First-principles data

formula; symmetry; system; functional; remark; result
Ge₄H; -; freestanding sheet; LDA; -; ionisation energy 4.32 eV
monoclinic GeSiN₂O; #8; -; HSE06@PBE; -; "calculated largest gap near EF 4.905 eV; calculated HOMO-LUMO energy gap ΔEHL 4.905 eV"
tetragonal AlCu; #123; -; PBEsol; -; D(E) averaged from about 0.2 eV below to about 0.2 eV above EF 0.361 states/eV per atom
HfTiS₂Se₂; -; substitutional bromine on the sulfur site in a sheet, under -1.6% of biaxial strain in its plane, 25% Br; PBEsol; doubtful; vacuum work function 5.14 eV
(11-20)-oriented rhombohedral InAlPAs surface; #160; 8.2 Å film; HSE06@PBE; -; calculated bandgap 1.98 eV
monoclinic copper dibromide; #12; freestanding sheet, 1 layer; PBEsol+D3(BJ); -; vacuum work function 5.78 eV
(110)-oriented B3 zinc monoxide surface; -; 8.1 Å film; r²SCAN; -; "average distance from each atom to its closest neighbor 1.921 Å; vertical distance between the film's topmost and bottommost nuclei 6.452 Å; shortest interatomic distance 1.857 Å"
rhombohedral BiSbSeTe₂; #160; freestanding sheet, 3 layers; optB88-vdW; doubtful; ionisation energy 5.17 eV